Simulation summary

With r2SCAN+U, we obtain for Sr2La6Cu3TiO16 [Cmmm] a shortest Ti–O distance of 1.90 Å, a shortest Cu–O distance of 1.91 Å, a shortest La–O distance of 2.29 Å and a shortest Sr–O distance of 2.60 Å. With r2SCAN+U, we obtain for rhombohedral Rb$_{2}$CaV$_{3}$F$_{12}$ [R$\bar{3}$m, No. 166] a shortest V–F distance of 1.96 Å, a shortest Ca–F distance of 2.27 Å and a shortest Rb–F distance of 2.97 Å. Calculations on triclinic Rb$_{2}$Al$_{2}$O(AsO$_{4}$)$_{2}$ [P$\bar{1}$, No. 2] with r²SCAN yield a shortest As–O distance of 1.64 Å, a shortest Al–O distance of 1.69 Å and a shortest Rb–O distance of 2.84 Å. With r2SCAN+rVV10, we obtain for tetragonal PmGdO$_{2}$I$_{2}$ [P4mm, No. 99] a shortest Gd–O distance of 2.28 Å, a shortest Pm–O distance of 2.32 Å, a shortest Gd–I distance of 3.39 Å and a shortest Pm–I distance of 3.40 Å.